ordered AgTa₀.₅Nb₂.₅O₈ in P1, No. 1 was studied in vdW-DF2 (remark: doubtful), where its electron effective mass m* equals 1.84 m0.
Rb₅HBr₃F in Cm, No. 8 was studied in PBEsol, where its electron effective mass m* equals 0.74 m0.
AgBC₄PN₃ in R3m, No. 160 was studied in PBEsol (remark: doubtful), where its electron effective mass m* equals 3.24 m0.
InAl3P2Sb2 in R3m was studied in PBEsol+D3(BJ)+SOC, where its electron effective mass m* equals 0.14 m0.
Within r2SCAN, CdBa₂TeO₆ in R3̄, No. 148 is found to have an electron effective mass m* of 0.28 m0.
InGa4P5 in Imm2 was studied in HSEsol (remark: doubtful), where its electron effective mass m* equals 0.38 m0.
Within PBEsol, ordered In₀.₄Ga₀.₂Al₀.₄As in Imm2, No. 44 is found to have an electron effective mass m* of 0.04 m0.
In₂ScN₃ in P3m1, No. 156 was studied in LAK, where its electron effective mass m* equals 0.19 m0.
ordered Mg₂Sn₀.₅Si₀.₅O₄ in I4̄, No. 82 was studied in PBEsol, where its electron effective mass m* equals 0.37 m0.
CdLiNaO₂ in C2/m, No. 12 was studied in r2SCAN, where its electron effective mass m* equals 0.36 m0.
Cd2HgZnS4 in P3m1 was studied in LMBJ, where its electron effective mass m* equals 0.24 m0.
In₃Sc₂GaN₆ in P3m1, No. 156 was studied in r2SCAN, where its electron effective mass m* equals 0.19 m0.